DFT results

We ran r²SCAN on In5AlAs6 (Cm) (-1.5% uniaxial strain along [100]) and found that its maximum distance from In to its first-shell neighbors is 2.676 Å and its mean ε$_{trans}$ is 0.385 %.
We ran r²SCAN on ZnInSiN$_3$ (Cc) (+1.2% biaxial strain in the (001) plane) and found that its maximum distance from In to its first-shell neighbors is 2.197 Å and its out-of-plane strain ε$_⊥$ for the (001) orientation is -0.790 %.
When InAgO (Pma2) (+1.6% uniaxial strain along [010]) is calculated with rev-vdW-DF2, the maximum distance from In to its first-shell neighbors is 2.171 Å and the mean ε$_{trans}$ is -0.748 %.
When AlGa$_6$InN$_8$ (Pm) (-0.5% biaxial strain in the (010) plane) is calculated with GGA-PBEsol, the maximum distance from In to its first-shell neighbors is 2.132 Å and the out-of-plane strain ε$_⊥$ for the (010) orientation is 0.344 %.
When InB3N3Sb (Pmm2) is calculated with PBE+D3(BJ), the maximum distance from In to its first-shell neighbors is 2.250 Å.
When SnIn$_3$Au$_2$Pd$_2$ (Amm2) (+1.2% uniaxial strain along [001]) is calculated with DFT-LDA, the maximum distance from In to its first-shell neighbors is 3.069 Å and the mean ε$_{trans}$ is -0.492 %.
When AlIn$_2$N$_3$ (Cmc2$_1$) (-0.8% biaxial strain in the (100) plane) is calculated with GGA-PBE, the maximum distance from In to its first-shell neighbors is 2.188 Å and the out-of-plane strain ε$_⊥$ for the (100) orientation is 0.613 %.
We ran r²SCAN on In$_2$PbO$_4$ (Ama2) and found that its maximum distance from In to its first-shell neighbors is 2.090 Å.
We ran GGA-PBE on TlInAsBr (Fmmm) (+3% biaxial strain in the (001) plane) and found that its maximum distance from In to its first-shell neighbors is 3.101 Å and its out-of-plane strain ε$_⊥$ for the (001) orientation is -2.371 %.
We ran GGA-PBEsol on BiIn (Immm) and found that its maximum distance from In to its first-shell neighbors is 3.294 Å.
When Al$_4$GaIn$_2$P$_7$ (Imm2) (-1% biaxial strain in the (001) plane) is calculated with GGA-PBE, the maximum distance from In to its first-shell neighbors is 2.556 Å and the out-of-plane strain ε$_⊥$ for the (001) orientation is 0.967 %.
When In$_3$NP$_2$ (Pm) (-2.4% biaxial strain in the (001) plane, other dimensions held) is calculated with r²SCAN (remark: doubtful: the result may have an error that comes from the set-up or the analysis), the maximum distance from In to its first-shell neighbors is 2.540 Å.
We ran GGA-PBE on GaIn$_4$Sb$_5$ (Cm) (-2.4% biaxial strain in the (001) plane) and found that its maximum distance from In to its first-shell neighbors is 2.865 Å and its out-of-plane strain ε$_⊥$ for the (001) orientation is 2.030 %.
We ran GGA-PBE on Sc2InAlN4 (Cmmm) (-2% uniaxial strain along [100]) and found that its maximum distance from In to its first-shell neighbors is 2.355 Å and its mean ε$_{trans}$ is 0.438 %.
We ran GGA-PBE on InScN$_2$ (Cm) (-1.5% uniaxial strain along [010]) and found that its maximum distance from In to its first-shell neighbors is 2.374 Å and its mean ε$_{trans}$ is 0.354 %.
When Al$_2$GaIn$_2$P$_5$ (Cm) (+2.25% biaxial strain in the (100) plane) is calculated with GGA-PBEsol, the maximum distance from In to its first-shell neighbors is 2.578 Å and the out-of-plane strain ε$_⊥$ for the (100) orientation is -1.536 %.